First-principles data

Within PBEsol, Ba$_2$In$_5$Ga$_3$ (#21) is found to have a N(E) within ~0.4 eV of E$_F$ of 0.302 states/eV per atom.
Ba2InGa3O8 (R-3m) was studied in PBEsol+D3, where its electron effective mass equals 0.27 mₑ.
Within PET-OMat-S (machine-learned potential), Sc2Mo2Cr7Co (Pm) (far pair) is found to have an energy change ΔE on forming the pair from isolated defects of -0.030 eV.
Within HSE06, LiAuH$_2$ (#166) is found to have a lattice constant a of 3.230 Å, a unit cell dimension c of 14.36 Å, a density of 7.905 g/cc, a mean nearest-neighbor separation of 1.737 Å and a minimum atomic pair distance r$_{min}$ of 1.647 Å.
Within TPSSh, Zn$_2$YIn$_3$Ge$_2$N$_8$ (#5) (remark: doubtful: it includes the strain energy of another functional's geometry) is found to have an excess enthalpy over a mechanical mixture of I$\bar{4}$2m ZnY$_2$GeN$_4$ and I$\bar{4}$2m ZnIn$_2$GeN$_4$ of -7.367 meV/atom.
Cs$_2$K$_2$CdAs$_2$ (#166) was studied in SevenNet-l3i5 (machine-learned potential), where its E$_f$ equals -0.43 eV per atom.
Within PET-OMat-S (machine-learned potential), the (110) surface of Mg3Sc4Ru (P4/mmm) (6.8 Å film) is found to have a surface energy of 1.11 J m⁻².
Si substituting for P (SiP) in Li$_2$SrAg$_2$P$_2$ (#166) (1-in-8 replacement) was studied in HSE06 (remark: doubtful: it includes the strain energy of another functional's geometry), where its energy of substitution equals 1.67 eV.
Within r²SCAN0, C substituting for Se (CSe) in Sb$_2$Se$_2$Te (#166) (1-in-14 replacement) is found to have a theoretical largest gap near E$_F$ of 0.872 eV.
The (110) surface of V3Mo (Cmcm) (4.9 Å film) was studied in SevenNet-l3i5 (machine-learned potential), where its surface energy equals 2.99 J m⁻².
The (100) facet of KAgInCl$_6$ (#5) (slab thickness = 10.4 Å) was studied in LDA, where its N(E) within ~0.2 eV of E$_F$ equals 0.563 states/eV per atom.
Within r²SCAN-L, VCrMnSi (F-43m) (remark: doubtful) is found to have a net magnetization of 0.50 μB per atom.